| crystal | space group | case | method | result |
|---|---|---|---|---|
| Ca3CdF8 | Cmmm, No. 65 | uniaxial [001] strain of -3% | DFT-PBE | maximum first-shell bond length around calcium 2.409 Å; average lateral strain 1.063 % |
| CaZn2NSb | Pmmm, No. 47 | external pressure of 1.5 GPa | DFT-PBEsol | maximum first-shell bond length around calcium 2.454 Å; ΔV/V_0 -1.842 % |
| CaAl2HfO6 | Imm2, No. 44 | external pressure of 12 GPa | DFT-PBE | maximum first-shell bond length around calcium 2.355 Å; ΔV/V_0 -6.042 % |
| Ca2Cu | Pnma, No. 62 | - | DFT-PBEsol | maximum first-shell bond length around calcium 3.298 Å |
| CaCo2O4 | Pnma, No. 62 | uniaxial [100] strain of +1% | DFT-r2SCAN | maximum first-shell bond length around calcium 2.454 Å; average lateral strain -0.222 % |
| CaF2 | Pmc2_1, No. 26 | - | DFT-PBE | maximum first-shell bond length around calcium 2.438 Å |
| orthorhombic CaTiO3 | Pnma | - | DFT-PBEsol | maximum first-shell bond length around calcium 2.655 Å |
| Ca2SiO4 | P21/c | -1.5% uniaxial strain along [100] | DFT-PBEsol | maximum first-shell bond length around calcium 2.601 Å; average lateral strain 0.517 % |
| anhydrite (CaSO4) | - | biaxially strained by -0.5% in the (100) plane | DFT-PBEsol | maximum first-shell bond length around calcium 2.521 Å; relative change in the (100) interplanar spacing 0.190 % |
| Sr2CaTi3O9 | Cmmm, No. 65 | uniaxial [010] strain of +1% | DFT (LDA) | maximum first-shell bond length around calcium 2.711 Å; average lateral strain -0.252 % |
| CaCO3 | Pnma, No. 62 | uniaxial [001] strain of +2% | DFT-PBE | maximum first-shell bond length around calcium 2.400 Å; average lateral strain -0.727 % |
| CaGa4O7 | C2/c, No. 15 | biaxially strained by +1% in the (001) plane | DFT-PBE | maximum first-shell bond length around calcium 2.408 Å; relative change in the (001) interplanar spacing -0.792 % |